formula; symmetry; system; theory; remark; result
an adlayer of atomic C on Al/Ru-terminated RuAl(110); -; 1.01 nm² cell; optB88-vdW//rev-vdW-DF2; "not checked against measurements; lies above a mixture of thinner and denser layers in rev-vdW-DF2"; mean formation energy per adsorbate (9.9 per nm², against CH4(g) and H2(g)) 2.32 eV
SiMe4 adsorbed on fluorinated monoclinic HfO2(-111), with 18.3 F per nm²; -; adsorbed as the whole molecule, 0.76 per square nanometre; RPBE-D3//r2SCAN+rVV10; "not checked against measurements; the surface is metastable, as it has a lower form; a bond of the surface opens"; adsorption energy (negative if bound) -0.37 eV
wurtzite GaN; P63mc; B on Ga's site next to a vacancy of Ga, in the lowest form on its migration path; HSE06; "a rival form or path lies close; not checked against measurements"; "relaxation volume (charge -3, Fermi level at the valence band top) -8.2 Å³; relaxation volume (charge -3, Fermi level at the conduction band bottom) -26.5 Å³"
C; Fd-3m; Pt on C's site; r2SCAN with HSE06 band edges; "not converged with the cell's size; spin-orbit coupling matters here, and is left out; less sure for a partly filled d or f shell; the host's gap may be too narrow"; "transition level above valence band (0/-1) 3.77 eV; transition level below conduction band (0/-1) 1.53 eV"
PdBi; Cmc2_1, orthorhombic; r²SCAN meta-GGA geometry, axes labelled c, a, b from longest to shortest; r2SCAN + SOC; -; ballistic conductance per area (across the (111) plane) 0.490 ×10¹⁵ S/m²
Ir(211) with adsorbed SiOC(CF3)(CHC(CF3)(O)); -; -; optB88-vdW//rev-vdW-DF2; the same calculation in rev-vdW-DF2 missed its lab check; formation energy (against H2O(g), CH4(g), SiH4(g), HF(g) and H2(g)) 4.84 eV
gas-phase reaction Pt(acac)2 → Pt(CH3C(O)CHCO)(acac) + CH3; -; acac: acetylacetonate; RPBE//PBE0-D3(BJ); not checked against measurements; reaction enthalpy at 298 K 258.5 kJ/mol
4H-polytype SiC(000-1) otherwise covered by H; -; reaction BH3(g) → BH2* + H* (dissociative adsorption) at two neighbouring top atoms (bare C and bare C), 0.98 nm² supercell; HSE06-D3(BJ)//r2SCAN+rVV10; not checked against measurements; "adsorption energy before reaction (negative if bound) -1.09 eV; reaction energy (from the separated reactants to the product) -4.83 eV"
bare C54-TiSi2(001); -; reaction aniline → NHPh* + H* (by N-H scission, with further changes of bonds), 1.57 nm² cell, gas at 10 Pa; transition-state theory on optB88-vdW//r2SCAN+rVV10; "r2SCAN+rVV10 missed its lab check on sticking probabilities; assumes that the H is carried off; includes a rearrangement of the surface; other bonds change too; the slab has a lower form"; "log10 of the net rate per site in s⁻¹, ignoring competing reactions (150 °C) 2.7; log10 of the net rate per site in s⁻¹, ignoring competing reactions (250 °C) 4.2; log10 of the net rate per site in s⁻¹, ignoring competing reactions (350 °C) 4.3; log10 of the net rate per site in s⁻¹, ignoring competing reactions (450 °C) 4.1"
zinc-blende AlAs; F-43m; interstitial H, charge +1, Cs but nearly C3v symmetry, atom: the defect's H, with 1 As and 1 Al as neighbours; r2SCAN; -; bond angle As-H-Al 177 degrees
a-AlN; -; reaction Al-N + H2 → Al-H + H-N of one molecule with one Al-N bond, average of 3 typical bonds; r2SCAN on r2SCAN+rVV10 geometries; "the same calculation in r2SCAN+rVV10 missed its lab check on reaction energies; a learned potential made the glass; the search is unsure in glasses with a metal; many such bonds gave no path; at some sites the attacked bond doesn't fully break; at some sites it includes a lasting rearrangement of the glass"; reaction energy (from the free gas and the empty glass, negative if favourable) 1.12 eV
cleavage of the Si–N bond of the silicon nitride cluster model Si(NH2)3-NHSiH3 by NH3 in aqueous solution; -; 1 M etchant, 3 more waters treated explicitly, associative channel; ωB97M-V/SMD//B3LYP-D4; this method missed its lab check; electronic energy of the product complex relative to the separated reactants -48.4 kJ/mol